Calculated properties

Formula & Symmetry & System & Functional & Vacuum work function [eV] \\
\hline
beta-LiAl & Fd-3m & (331) surface & r2SCAN & 3.55 \\
CoMnB$_3$ & #63 & (151) surface & r2SCAN & 4.78 \\
Hf4N3 & R-3m & (01-15) surface & r2SCAN & 2.83 \\
ZrTa3N6 & Pmc21 & (130) surface & r2SCAN & 4.21 \\
V$_3$TaC$_2$ & #74 & (110) surface & r2SCAN & 4.47 \\
Rh$_5$Fe$_2$Si & #55 & (041) surface & r2SCAN & 4.81 \\
Al$_{12}$Sr & #139 & (110) surface & r2SCAN & 3.42 \\
RuGa3 & P42/mnm & (111) surface & r2SCAN+rVV10 & 4.42 \\
Hf3O & R-3c & (11-26) surface & r2SCAN & 3.44 \\
Ta2V3Ge & P63/mmc & (11-20) surface & r2SCAN & 3.75 \\
ScRh4Si2 & Pnma & (211) surface & r2SCAN & 4.14 \\
ordered In$_{0.5}$Al$_{0.5}$O & #166 & (0001) surface & r2SCAN+rVV10 & 3.93 \\
Co$_2$Fe & #123 & (103) surface & r2SCAN & 4.84 \\
Ru$_7$TiO$_{16}$ & #71 & (100) surface & r2SCAN & 5.77 \\
Ir$_2$LaAs$_2$ & #129 & (100) surface & r2SCAN+rVV10 & 3.99 \\
Dy3Se2 & R-3m & (01-12) surface & r2SCAN+rVV10 & 2.93 \\
Hf$_3$MgN & #221 & (111) surface & r2SCAN & 4.34 \\
Al$_2$Mg$_4$La & #65 & (131) surface & r2SCAN & 3.88 \\
GaNiHf$_4$ & #124 & (211) surface, without spin polarization & PBEsol & 4.19 \\
ScB$_4$ & #127 & (111) surface & r2SCAN & 3.72 \\
B2 BeCo & - & (210) surface & r2SCAN & 4.45 \\
ordered W$_{0.25}$Mo$_{0.75}$ & #225 & (211) surface & r2SCAN & 4.08 \\
V$_2$TaC & #63 & (021) surface & r2SCAN+rVV10 & 4.45 \\
Pt$_5$Fe$_2$ & #15 & (010) surface & r2SCAN & 5.18 \\